the Mn-Cu compound MnCu₅ (space group C2/m) was studied in r²SCAN, where its cell volume per atom equals 12.0 Å³ per atom.